formula & space group & functional & remark & result \\
\hline
K2ThBr6 & P-31m & HSE06+D3(BJ) & doubtful & m$_h$* (harmonic average over directions) 1.210 m_0 \\
AlGa3Se4F4 & P3m1 & vdW-DF3-opt2 & - & m$_h$* (harmonic average over directions) 0.472 m_0 \\
ScInAlN3 & P-3m1 & LDA (VWN) & - & m$_h$* (harmonic average over directions) 0.590 m_0 \\
AgClCs$_2$ & P4/mmm & LDA & - & m$_h$* (harmonic average over directions) 0.383 m_0 \\
AgBrK$_2$O & P4/mmm & r2SCAN & doubtful & m$_h$* (harmonic average over directions) 1.446 m_0 \\
K2SBr6 & Fm-3m & r2SCAN & doubtful & m$_h$* (harmonic average over directions) 1.044 m_0 \\
La4O4BrClI2 & I4mm & HISS+SOC & - & m$_h$* (harmonic average over directions) 0.710 m_0; Voigt–Reuss–Hill shear modulus 19.25 GPa; Young's modulus (Voigt–Reuss–Hill average) 45.29 GPa; highest zone-center phonon frequency of the computed cell 552.9 cm-1; mixing enthalpy with respect to P4mm La$_2$O$_2$ClI and P4mm La$_2$O$_2$BrI 2.284 meV per atom; Poisson's ratio (Voigt–Reuss–Hill average) 0.176 \\
ordered InP$_{0.75}$Sb$_{0.25}$ & Pmm2 & MGGAC & doubtful & m$_h$* (harmonic average over directions) 0.378 m_0 \\
InN$_6$Sc$_5$ & Pmmm & r2SCAN & - & m$_h$* (harmonic average over directions) 0.419 m_0; Voigt–Reuss–Hill shear modulus 148.8 GPa; Young's modulus (Voigt–Reuss–Hill average) 360.2 GPa; Poisson's ratio (Voigt–Reuss–Hill average) 0.210; polycrystalline longitudinal sound velocity 8.988 km/s \\
BaSO4 & I41/amd & PBEsol & doubtful & m$_h$* (harmonic average over directions) 5.333 m_0 \\
Ca4NAsTe & Cmcm & PBEsol & - & m$_h$* (harmonic average over directions) 0.273 m_0; Voigt–Reuss–Hill shear modulus 35.80 GPa; Young's modulus (Voigt–Reuss–Hill average) 88.02 GPa; Poisson's ratio (Voigt–Reuss–Hill average) 0.229; polycrystalline longitudinal sound velocity 5.225 km/s \\
O$_4$Sn$_3$Sr & P$\bar{6}$2c & r²SCAN+D3(BJ)-ATM & - & m$_h$* (harmonic average over directions) 0.891 m_0 \\
GeHfP$_4$Sn$_2$ & Cm & r²SCAN+D3(BJ) & doubtful & m$_h$* (harmonic average over directions) 0.728 m_0 \\
CsAlTe2 & C2/c & PBEsol & - & m$_h$* (harmonic average over directions) 0.774 m_0; Voigt–Reuss–Hill shear modulus 5.92 GPa; Young's modulus (Voigt–Reuss–Hill average) 15.20 GPa; Poisson's ratio (Voigt–Reuss–Hill average) 0.284; polycrystalline longitudinal sound velocity 2.119 km/s; aggregate shear-wave velocity V$_S$ 1.165 km/s \\
stannite Ag$_2$GeS$_4$Zn & - & rev-vdW-DF2 & - & m$_h$* (harmonic average over directions) 0.207 m_0 \\
AlAuZr & F$\bar{4}$3m & rMGGAC & - & m$_h$* (harmonic average over directions) 0.295 m_0 \\
GeHfO$_8$Pb$_2$ & Imm2 & PBEsol & doubtful: the gap is so narrow that the bands may be inverted & m$_h$* (harmonic average over directions) 1.655 m_0 \\
AlAuHf & F$\bar{4}$3m & LDA & - & m$_h$* (harmonic average over directions) 0.256 m_0; Voigt–Reuss–Hill shear modulus 65.98 GPa; Young's modulus (Voigt–Reuss–Hill average) 171.8 GPa; elastic tensor component C$_{11}$ 213.3 GPa; elastic tensor component C$_{12}$ 109.8 GPa \\
LiNbO3-type MgTiO3 & R3c & PBEsol & - & m$_h$* (harmonic average over directions) 1.851 m_0; Voigt–Reuss–Hill shear modulus 84.95 GPa; Young's modulus (Voigt–Reuss–Hill average) 219.0 GPa; elastic tensor component C$_{11}$ 320.9 GPa; elastic tensor component C$_{12}$ 130.1 GPa \\
S$_2$SeTe$_3$Zn$_6$ & P1 & optB86b-vdW & - & m$_h$* (harmonic average over directions) 0.252 m_0 \\
Mg4PAsI2 & P2/m & HSE06 & - & m$_h$* (harmonic average over directions) 0.339 m_0; Voigt–Reuss–Hill shear modulus 22.46 GPa; Young's modulus (Voigt–Reuss–Hill average) 57.75 GPa; highest zone-center phonon frequency of the computed cell 318.4 cm-1; Poisson's ratio (Voigt–Reuss–Hill average) 0.286; polycrystalline longitudinal sound velocity 4.375 km/s \\
F$_6$KLaSn & P3 & EV93 & - & m$_h$* (harmonic average over directions) 2.617 m_0 \\
O$_6$PbSc$_2$Ti & R3 & SOGGA & - & m$_h$* (harmonic average over directions) 6.158 m_0 \\
Lu$_2$Se$_4$Sr & Fd$\bar{3}$m & SOGGA & doubtful & m$_h$* (harmonic average over directions) 0.872 m_0 \\
Br$_3$Cl$_3$Cs$_2$InNa & Fmm2 & r2SCAN & doubtful & m$_h$* (harmonic average over directions) 1.267 m_0 \\
Sr2SBr2 & R-3m & rVV10 & - & m$_h$* (harmonic average over directions) 0.802 m_0; Voigt–Reuss–Hill shear modulus 12.18 GPa; Young's modulus (Voigt–Reuss–Hill average) 31.13 GPa; elastic tensor component C$_{11}$ 52.11 GPa; elastic tensor component C$_{12}$ 15.32 GPa \\
AuCuIn$_2$O$_4$ & P$\bar{6}$m2 & LAK & - & m$_h$* (harmonic average over directions) 3.298 m_0 \\
BeCdO$_4$Zn$_2$ & R3m & r²SCAN+D3(BJ)-ATM & - & m$_h$* (harmonic average over directions) 0.758 m_0 \\
C$_2$O$_6$RbSc & R$\bar{3}$ & LDA & doubtful & m$_h$* (harmonic average over directions) 2.578 m_0 \\
MoN$_3$Y & Cmcm & r²SCAN+SOC & doubtful & m$_h$* (harmonic average over directions) 0.757 m_0 \\
Sr3CaS2O2 & Cmmm & PBEsol & - & m$_h$* (harmonic average over directions) 0.776 m_0; Voigt–Reuss–Hill shear modulus 42.40 GPa; Young's modulus (Voigt–Reuss–Hill average) 104.6 GPa; highest zone-center phonon frequency of the computed cell 334.9 cm-1; Poisson's ratio (Voigt–Reuss–Hill average) 0.234; polycrystalline longitudinal sound velocity 5.629 km/s \\
Ga$_2$Mg$_2$O$_5$ & R3m & TASK & doubtful & m$_h$* (harmonic average over directions) 1.934 m_0 \\